Calculated properties

formula, symmetry, system, functional, calculated bandgap energy [eV]
ZrSi3, Pm-3m, -, r2SCAN, 0.00
LaKF4, P4/mmm, -, HSE06, 8.90
Sc2CdSiO6, R3, -, HSE06, 5.24
Mg2HfGeO6, R3, R3 order with 46% unlike pairs, M06, 6.79